Computed values

Formula	Case	Theory	Remark	Result
Gd-doped, O-deficient tetragonal ZrO₂ (P42/nmc) with Gd on 12.5% of cation sites and compensating vacancies on 3.12% of O sites	clamped to the polar phase's (001) plane at +2% biaxial strain, in its own lowest orientation, one quasi-random Zr28Gd4O62 cell	PBEsol	not checked against measurements; the tetragonal cell is distorted, and is tetragonal only on average	smallest pseudocubic lattice constant 5.174 angstrom; intermediate-length cell edge in the pseudocubic setting 5.201 angstrom; longest pseudocubic lattice parameter 5.384 angstrom
rhombohedral perovskite LaAlO₃	La-site vacancy (V_{La}), net spin 3 μB at charge 0 and 2 μB at charge -1	HISS	the spin is unsure	mass-weighted displacement ΔQ between charge states 0 and -1 3.26 amu^½ Å; maximum displacement of any atom between the q = 0 and q = -1 geometries 0.23 angstrom